Formula	Space group	Case	Functional	Result
hexagonal WV₃C₂N₂	P6̄m2, #187	-	hybrid DFT (HSE06)	largest spin moment on one atom 1.328 μB
orthorhombic magnesium gallate (MgGa₂O₄)	Pnma, #62	+1.12% shear strain between [100] and [010]	DFT-PBEsol	energy relative to the unstrained cell 0.208 meV/atom; shear stress 0.622 GPa